Computed values

1. uncovered (111) face of rhodium, C atom (in C3NiO3; bonded to O and Ni) of the adsorbed product of the step Ni(CO)4 → Ni(CO)3* + CO*, coverage 1.01 per nm²: r2SCAN ΔSCF on r2SCAN+rVV10 geometries (remark: not checked against measurements; the product may have lower forms) C 1s CLS with the bare substrate's work function added, vs. gaseous Ni(CO)4 (C site bonded to O and Ni) -2.98 eV, initial-state part of the C 1s shift (relative to C bonded to O and Ni in gaseous Ni(CO)4, after adding the adsorbate-free surface's work function) -0.27 eV, final-state (screening) part of the C 1s shift (relative to C bonded to O and Ni in gaseous Ni(CO)4, after adding the adsorbate-free surface's work function) -2.71 eV
2. bare m-HfO2(001) surface, C atom (bonded to 2 H and 2 C; one of 2 alike) of intact adsorbed Ru(EtCp)2, coverage 0.95 per nm²: HSE06 ΔSCF on r2SCAN+rVV10 geometries (remark: not checked against measurements; the surface is metastable, as it has a lower form; partly dissociated, with a bond stretched by over 18%; a bond of the surface opens) core-level C 1s binding-energy shift (relative to C bonded to 2 H and 2 C in gaseous Ru(EtCp)2) -0.05 eV
3. bare (110) face of RuAl, C atom (bonded to H, 2 C and Pt, and to Al of the surface) of intact adsorbed Pt(MeCp)Me3, coverage 1.00 per nm²: RPBE ΔSCF on r2SCAN+rVV10 geometries (remark: not checked against measurements; partly dissociated, with a bond stretched by over 18%; at best metastable, as a reacted form is lower) core-level C 1s binding-energy shift (relative to C bonded to H, 2 C and Pt in gaseous Pt(MeCp)Me3, 1.42, 1.43 and 2.33 Å from its heavy neighbours, after adding the adsorbate-free surface's work function) -1.64 eV
4. adsorbate-free β-Ga2O3(010), C atom (in C4H12N2Si; bonded to 3 H and N; C-N 1.50 Å) of reacted SiH(NMe2)3 (split into C4H12N2Si (on Ga and O), H (on Ga) and C2H6N (on Ga)), coverage 0.73 per nm²: HSE06 ΔSCF on r2SCAN+rVV10 geometries (remark: not checked against measurements; the surface is metastable, as it has a lower form; other products may be lower) C 1s BE shift relative to C coordinated to 3 H and one N in tris(dimethylamino)silane (TDMAS) vapor 0.71 eV
5. bare Ti(0001), C atom (in C6H5CoO; bonded to H, 2 C and Co, and to Ti of the surface) of the adsorbed product of the step CoCp(CO)2 → Co(C5H5)(CO)* + CO*, coverage 0.84 per nm²: RPBE ΔSCF on r2SCAN+rVV10 geometries (remark: not checked against measurements; the product may have lower forms) core-level C 1s binding-energy shift (relative to C bonded to H, 2 C and Co in gaseous CoCp(CO)2, after adding the adsorbate-free surface's work function) -1.65 eV
6. clean surface of Al2O3 in the amorphous phase, C atom (bonded to 2 H, O and C) of intact adsorbed EtOH, coverage 0.90 per nm²: HSE06 ΔSCF on r2SCAN+rVV10 geometries (remark: not checked against measurements; one small patch, and a learned potential made the glass; at best metastable, as a reacted form is lower) ΔBE C 1s vs. C bonded to 2 H, O and C in EtOH(g) 0.99 eV
7. bare TiN(100), C atom (in C4H10O3P; bonded to 2 H and 2 C; one of 2 alike) of reacted BuPO3H2 (split into C4H10O3P (on Ti) and H (on Ti)), coverage 0.56 per nm²: RPBE ΔSCF on r2SCAN+rVV10 geometries (remark: not checked against measurements; other products may be lower; the hole is probably overscreened in this small cell; a charge-transfer final state, so the main line may lie higher) core-level C 1s binding-energy shift (relative to C bonded to 2 H and 2 C in gaseous BuPO3H2, a mean over 2 such atoms, after adding the adsorbate-free surface's work function) -1.91 eV
8. SiO2 on the polar faces of 4H-SiC, C atom (bonded to 4 Si at 1.86 to 1.91 Å; 3.1 Å from the defect's centre; 3.8 Å into the 4H-SiC from the interface at the Si face (0001) of 4H-SiC) at a C vacancy (charge +2; 6.4 Å into the 4H-SiC from the interface at the Si face (0001) of 4H-SiC) in a stack: HSE06 ΔSCF (remark: atoms' shifts narrowly missed their lab check; one small model of the interface) ΔBE (C 1s, same atom, with defect minus without) 0.92 eV
9. clean (001)-oriented C54 TiSi2 surface, C atom (bonded to 3 H and N; one of 4 alike) of intact adsorbed Hf(NEtMe)4, coverage 0.64 per nm²: r2SCAN ΔSCF on r2SCAN+rVV10 geometries (remark: not checked against measurements; the thin slab distorts; the surface is metastable, as it has a lower form) core-level C 1s binding-energy shift (relative to C bonded to 3 H and N in gaseous Hf(NEtMe)4, a mean over 4 such atoms, after adding the adsorbate-free surface's work function) -1.43 eV, initial-state part of the C 1s shift (relative to C bonded to 3 H and N in gaseous Hf(NEtMe)4, a mean over 4 such atoms, after adding the adsorbate-free surface's work function) 0.51 eV, final-state (screening) part of the C 1s shift (relative to C bonded to 3 H and N in gaseous Hf(NEtMe)4, a mean over 4 such atoms, after adding the adsorbate-free surface's work function) -1.94 eV
10. bare alpha-quartz SiO2 (0001) with a siloxane (Si–O–Si) bridged termination, C atom (in C9H24HfN3; bonded to 3 H and N; one of 3 alike) of the adsorbed product of the step Hf(NEtMe)4 → Hf(NEtMe)3* + NEtMe*, coverage 0.70 per nm²: PBEsol ΔSCF on r2SCAN+rVV10 geometries (remark: not checked against measurements; the product may have lower forms) C 1s core-level shift (CLS) vs. C bonded to 3 H and N in gas-phase TEMAH, averaged over 4 such atoms 0.28 eV
11. bare (111) face of Cu2O, C atom (in C4H10Al; bonded to 3 H and C, and to Cu of the surface; one of 2 alike) of reacted AlEt3 (split into C4H10Al (on Cu and O) and C2H5O (with O from the slab, with no bond to the surface)), coverage 0.81 per nm²: r2SCAN ΔSCF on r2SCAN+rVV10 geometries (remark: not checked against measurements; another termination may be more stable; the surface is metastable, as it has a lower form; other products may be lower) C 1s core-level shift with respect to C bound to 3 H and one C in gas-phase triethylaluminum -0.05 eV, initial-state term of the C 1s core-level shift versus C with 3 H and C neighbours in AlEt3 vapour 2.19 eV, final-state component of the C 1s core-level shift (CLS) vs. C bonded to 3 H and C in gas-phase triethylaluminum -2.24 eV
12. surface-fluorinated monoclinic ZrO2(001) bearing 7.5 bridging fluorine atoms per square nanometer, C atom (in C3H9Si; bonded to 3 H and Si; C-Si 1.87 Å) of reacted SiMe3Cl (split into C3H9Si (on O) and Cl (on Zr)), coverage 0.93 per nm²: PBEsol ΔSCF on r2SCAN+rVV10 geometries (remark: not checked against measurements; other products may be lower) C 1s photoelectron line shift in binding energy, with C coordinated to 3 H and one Si in TMCS vapor set to zero -0.66 eV